{"compound": "the gas-phase dissociative electron attachment e⁻ + Zn(allyl)Me → ZnMe + allyl⁻", "method": "r2SCAN-D4//ωB97X-D3(BJ)", "remark": "not checked against measurements", "thermochemical threshold energy at 0 K [eV]": 1.86}
{"compound": "gas-phase dissociative electron attachment e⁻ + MoO(Me-amd)2 → MoO(Me-amd) + Me-amd⁻", "system": "Me-amd: N,N'-dimethylacetamidinato", "method": "PBE0-D3(BJ)//ωB97X-D3(BJ)", "remark": "not checked against measurements", "thermochemical threshold energy at 0 K [eV]": 2.92}
{"compound": "4H-SiC", "space_group": "P63mc", "system": "Si_C, 4H structure, net charge 0, C3v-symmetric geometry", "method": "r2SCAN meta-GGA", "mean distance from Si to 4 Si neighbours (for the defect's Si) [Å]": 2.145, "net spin moment [μB]": 0}
{"compound": "atomic I adsorbed on Ru/Si-terminated CsCl-type RuSi(110)", "method": "detailed balance with unit sticking on RPBE//rev-vdW-DF2", "remark": "the same calculation in rev-vdW-DF2 missed its lab check on binding energies", "log10 of the desorption rate constant in s⁻¹ (200 °C)": -8.2, "log10 of the desorption rate constant in s⁻¹ (300 °C)": -4.3, "log10 of the desorption rate constant in s⁻¹ (400 °C)": -1.6}
{"compound": "β-ZrF4(100)", "system": "reaction Zr(hfac)3* + F* → Zr vacancy + ZrF(hfac)3(g) at a top Zr atom (originally bonded to 6 F), 1.54 nm² cell", "method": "RPBE//r2SCAN+rVV10", "remark": "not checked against measurements; a state may be metastable; crowded by its periodic images", "desorption energy of the etch product [eV]": -3.28}
{"compound": "[Si(C2H3O2)2(OH)2](aq)", "system": "tetrahedral, singlet, ligand bound by 2 carboxyl O; ligand, in any protonation state: acetate", "method": "ωB97M-V/SMD//B3LYP-D4 with no outer waters", "Wiberg bond order from Si to the ligand's carboxyl O": 0.64, "Wiberg bond order from Si to hydroxide": 0.80}
{"compound": "NH3 adsorbed on C6H6-precovered Mo(110) with 1.1 C6H6 per nm²", "system": "1.75 nm² of surface per periodic cell", "method": "rev-vdW-DF2", "net Bader charge on the adsorbate [e]": 0.04, "work function change on adsorption [eV]": -0.34, "highest harmonic wavenumber of the adsorbate [cm-1]": 3425}
{"compound": "adsorbed C2F6 on hydroxylated alpha-Al2O3(0001), 15.3 bridging OH/nm²", "system": "adsorbed as the whole molecule, 0.73 per square nanometre", "method": "r2SCAN+rVV10", "shortest nonbonded distance from adsorbate F to surface H [Å]": 2.31, "largest change in C-F bond length on adsorption [Å]": -0.003, "largest change in C-C bond length on adsorption [Å]": 0.001}
{"compound": "Ag", "space_group": "Fm-3m", "system": "suspended 0.46 nm diameter [100]-oriented nanowire, 4 atoms per period", "method": "PBEsol on rescaled r2SCAN geometries", "density of states at the Fermi level [states/(eV atom)]": 0.600}
{"compound": "aqueous exchange reaction with reactants H3PO4 + Ti(OH)3(NHTi(OH)3) and products Ti(OH)3(OP(O)(OH)2) + Ti(OH)3(NH2)", "system": "solutes in molecular (undissociated) form, 1 M in pure water, implicit solvation only", "method": "ωB97M-V/C-PCM//B3LYP-D4", "remark": "checked against only a few measurements", "Gibbs energy of reaction at 25 °C [kJ/mol]": -87.7}
{"compound": "Ta(NH2)Cp(CO)3 adsorbed on N-terminated ε-TaN(10-11)", "method": "rev-vdW-DF2", "longest Ta-C bond length within the adsorbate [Å]": 2.43, "longest C-C bond length within the adsorbate [Å]": 1.43, "longest C-O bond length within the adsorbate [Å]": 1.44, "Ta-N bond length within the adsorbate [Å]": 2.41}
{"compound": "α-cristobalite SiO2(101) with single silanols (one OH per surface Si) at 4.9 per nm²", "system": "reaction O-SiPh(OMe)2* + H2O → O-Si(OH)(OMe)2* + C6H6 (co-reactant's ligand exchange; following O-H* + SiPh(OMe)3 → O-SiPh(OMe)2* + MeOH; the grafted Si is bonded to one O of the surface), cell cross-section 1.63 nm² parallel to the surface", "method": "r2SCAN+rVV10", "length of the new Si-O bond in the product [Å]": 1.62}
{"compound": "the product complex of the gas-phase abstraction MoO2Br2 + SiCl3 → MoO2Br + SiBrCl3", "system": "doublet", "method": "ωB97M-V//ωB97X-D3(BJ)", "remark": "not checked against measurements", "enthalpy at 298 K relative to the separated reactants [kJ/mol]": -94.1}
{"compound": "gas-phase oxidative addition of SiH2Cl2 to RhCl(PF3) to form Rh(SiH2Cl)Cl2(PF3)", "method": "ωB97X-D3(BJ)", "Hirshfeld charge on the Rh in the product [e]": 0.26}
{"compound": "*Al(N(CH3)2)3Cl → *Al(N(CH3)2)3 + *Cl on RhAl(110) (Al/Rh termination)", "method": "RPBE//rev-vdW-DF2", "remark": "this method puts whole depositions too far uphill", "reaction energy (each species adsorbed separately) [eV]": -0.63}
{"compound": "amorphous TiO2 surface with an OH density of 4.1 nm⁻²", "system": "reaction [C2H3O2]* + HfCl4 → Cl* + [C2H3O2]HfCl3* at a full inhibitor layer of acetic acid (bound by AcOH + OH* → C2H3O2* + H2O; 4.1 per nm²), less one molecule per cell,, 1.46 nm² slab cell, gas phase at 10 Pa", "method": "transition-state theory on ωB97M-V//r2SCAN+rVV10", "remark": "not checked against measurements; one patch of a glass that a learned potential made; with estimated vibrations", "log10 of the rate constant of the reaction from the adsorbed state in s⁻¹ (250 °C)": 3.8}
{"compound": "freestanding (100)-oriented cubic fluorite CeO2 (Fm-3m) film 6 cation layers thick", "system": "H2O adsorbed on both faces, 3 per 29 Å² on each", "method": "HSE06 on r2SCAN+rVV10 geometries", "remark": "this method missed its lab check; some molecules are loosely bound and turn easily; sensitive to the arrangement of H; the k-mesh can miss a band edge", "ionisation energy (from the bulk band edge, face with the higher vacuum level) [eV]": 7.76, "ionisation energy (from the bulk band edge, face with the lower vacuum level) [eV]": 7.47}
{"compound": "gas-phase reaction P(OtBu)3 + NH3 → P(NH2)(OtBu)2 + tBuOH", "method": "ωB97M-V//PBE0-D3(BJ)", "remark": "not checked against measurements; the barrier from the reactants' complex may be much higher", "activation enthalpy at 298 K (one step, from separated reactants) [kJ/mol]": 153.1, "Gibbs energy of activation at 298 K and 1 bar (one step, from separated reactants) [kJ/mol]": 202, "Gibbs energy of activation at 500 K and 1 bar (one step, from separated reactants) [kJ/mol]": 235, "Gibbs energy of activation at 700 K and 1 bar (one step, from separated reactants) [kJ/mol]": 268}
{"compound": "dissociation of adsorbed BO into adsorbed B and O on Si-terminated NbSi2(10-12)", "method": "r2SCAN+rVV10//rev-vdW-DF2", "remark": "the same calculation in rev-vdW-DF2 missed its lab check", "activation barrier from the adsorbed reactant [eV]": 0.72}
{"compound": "amorphous In-Ga-Zn-O (In:Ga:Zn = 1:2:1)", "system": "In atom (bonded to 6 O; 2.91 Å from the defect) at interstitial H (charge +1; as a hydroxyl; nearest metals In at 2.7 Å, Ga at 2.9 Å, In at 2.9 Å, Ga at 3.2 Å and Ga at 3.3 Å)", "method": "r2SCAN meta-GGA", "remark": "such values missed their lab check, which had only other elements; a learned potential made the glass; includes a lasting rearrangement of the glass", "quadrupole coupling C_Q of ¹¹⁵In [MHz]": -150, "field-gradient asymmetry η": 0.59}
{"compound": "P at the coincidence interface of Cu(111) with N-terminated WC-type TaN(0001)", "system": "one solute atom per 0.66 nm², matched at 4:3 surface cells, rotated by 30°, TaN strained by -0.6% and -0.6%", "method": "DFT (PBEsol)", "remark": "the same calculation in r2SCAN missed its lab check; an idealized interface, with no sites tried inside the TaN; the fracture surfaces are metastable", "Rice-Wang change in the work of separation per solute atom (negative if embrittling) (solute on the Cu fracture surface) [eV]": -0.40}
{"compound": "gas-phase reaction V(NHtBu)4 → V(NHtBu)3 + NHtBu", "method": "a collision-limit estimate on PBE0-D3(BJ)", "remark": "not checked against measurements", "log10 of an upper bound on the high-pressure rate constant in s⁻¹ (200 °C)": -11.3, "log10 of an upper bound on the high-pressure rate constant in s⁻¹ (300 °C)": -5.7, "log10 of an upper bound on the high-pressure rate constant in s⁻¹ (400 °C)": -1.7}
{"compound": "gaseous Co(SiCl3)(CO)3", "system": "name: tricarbonyl(trichlorosilyl)cobalt", "method": "ωB97M-V without VV10//ωB97X-D3(BJ)", "remark": "not checked against measurements", "mean static electronic polarizability [Å³]": 20.6}
{"compound": "clean Ni(111) surface after uptake of 1.6 H atoms/nm²", "system": "reaction H(g) → H(surface), simulation cell with a 0.62 nm² cross-section parallel to the surface", "method": "rev-vdW-DF2//r2SCAN+rVV10", "remark": "r2SCAN+rVV10 missed its lab check", "mean reaction energy (from zero up to this coverage) [eV]": -2.96}